r²SCAN on HSE06 geometries gives Cl_C in cubic diamond (carbon) (charge -2, spin 1/2, about Cs symmetry, nucleus: C with 4 C at 1.53 to 1.55 Å, 2.35 Å from the atom with the most spin) a net spin within the atom's Voronoi cell of 0.015 electrons.
DD-PBE0 on HSE06 geometries gives Sn on Si's site next to a vacancy of Si in diamond cubic Si in Fd-3m (charge 0, spin 1, about D3d symmetry, nucleus: Sn with 6 Si at 2.86 Å, part of the defect, 2.86 Å from the atom with the most spin) (remark: the ground state is unsure) a net spin within the atom's Voronoi cell of 0.003 electrons.
HSE06 predicts that C_O in low quartz (silica) (charge +1, spin 1/2, about C1 symmetry, nucleus: Si with 4 O at 1.59 to 1.64 Å, 4.24 Å from the atom with the most spin) (remark: this charge is never the stable one) has a net spin within the atom's Voronoi cell of 0.003 electrons, a net s-electron spin within the atom's projector augmented-wave sphere of 0.001 electrons, a Np↑ − Np↓ in the atom's PAW sphere of 0.002 electrons and an integrated d spin density inside the atomic PAW sphere of 0.001 electrons.
HSE06 predicts that a nearest-neighbor Va_Si–Ti_Si pair in 4H-silicon carbide in P6_3mc (4H polytype, charge -2, spin 1, on the hexagonal site of Si and the quasi-cubic site of Si, about Cs symmetry, nucleus: Si with 4 C at 1.83 to 1.91 Å, 1.83 Å from the atom with the most spin, mean of 2 alike, the 3rd highest in isotropic coupling's size of 3 such) has a net spin within the atom's Voronoi cell of 0.010 electrons, a net s-electron spin within the atom's projector augmented-wave sphere of -0.003 electrons, a Np↑ − Np↓ in the atom's PAW sphere of -0.005 electrons and an integrated d spin density inside the atomic PAW sphere of 0.009 electrons.
r²SCAN on HSE06 geometries gives Ta_Hf in baddeleyite-type hafnium oxide (charge 0, spin 1/2, about C1 symmetry, nucleus: O with 2 Hf at 2.04 to 2.14 Å and 1 Ta at 2.05 Å, 2.05 Å from the atom with the most spin) a net spin within the atom's Voronoi cell of 0.034 electrons.
DD-PBE0 on HSE06 geometries predicts that Au_Si in beta-silicon nitride (charge -2, spin 1/2, about C1 symmetry, nucleus: Si with 4 N at 1.67 to 1.75 Å, 3.14 Å from the atom with the most spin) has a net spin within the atom's Voronoi cell of 0.012 electrons.
DD-PBE0 on HSE06 geometries gives Al_Hf in HZO in Pc (polar orthorhombic phase, Hf and Zr in alternate (001) planes, charge 0, spin 1/2, about C1 symmetry, nucleus: Hf with 7 O at 2.01 to 2.44 Å, 2.44 Å from the atom with the most spin) (remark: a lower, rearranged state exists) a net spin within the atom's Voronoi cell of -0.007 electrons.
PBEsol on HSE06 geometries predicts that O_i in rutile tin dioxide in P4_2/mnm (charge +1, spin 1/2, about C1 symmetry, nucleus: Sn with 6 O at 2.06 to 2.07 Å, 4.27 Å from the atom with the most spin) has a net spin within the atom's Voronoi cell of 0.000 electrons.